Simulation summary

When a neutral S vacancy (site 3 of 6) in Cd5HgS6 (Cm) (24-atom cell) is calculated with GGA-PBEsol, the calculated widest band gap in the vicinity of the Fermi level is 1.179 eV and the calculated ε(lowest unoccupied) − ε(highest occupied) is 1.179 eV.

We ran GGA-PBE on ordered Sn₀.₅Si₀.₅O₂ (C222₁) and found that its calculated widest band gap in the vicinity of the Fermi level is 2.972 eV and its calculated ε(lowest unoccupied) − ε(highest occupied) is 2.972 eV.

When O substituting for N in Ge3N4 (I-43d) (1 in 16) is calculated with MS2, the calculated widest band gap in the vicinity of the Fermi level is 1.262 eV and the calculated ε(lowest unoccupied) − ε(highest occupied) is 0.000 eV.

When AlB₅As₆ (Pm) is calculated with PBE+D3, the calculated widest band gap in the vicinity of the Fermi level is 0.578 eV and the calculated ε(lowest unoccupied) − ε(highest occupied) is 0.578 eV.

We ran HSE06+D3(BJ) on the neutral O vacancy (next to 2 La and 2 Y) in LaY₂LuO₆ (Pm) (30-atom host supercell) and found that its calculated widest band gap in the vicinity of the Fermi level is 3.599 eV and its calculated ε(lowest unoccupied) − ε(highest occupied) is 1.442 eV.

When ordered Ga₀.₅Al₀.₅As (P3m1) is calculated with HSEsol, the calculated widest band gap in the vicinity of the Fermi level is 1.624 eV and the calculated ε(lowest unoccupied) − ε(highest occupied) is 1.624 eV.

We ran r2SCAN meta-GGA on P substituting for S (site 4 of 4) in 8H-ZnS (P63mc) (4.17% P) and found that its calculated widest band gap in the vicinity of the Fermi level is 2.403 eV and its calculated ε(lowest unoccupied) − ε(highest occupied) is 0.000 eV. Experiment gives undoped ZnS (8H, P63mc) a band gap of 3.83 eV.

We ran GGA-PBE on neutral antisite Br on the Li sublattice in rock-salt LiBr (Fm3̄m) (54-atom host supercell) and found that its calculated widest band gap in the vicinity of the Fermi level is 2.603 eV and its calculated ε(lowest unoccupied) − ε(highest occupied) is 1.506 eV. Experimentally, undoped LiBr (Fm-3m) has a band gap of 7.9 eV.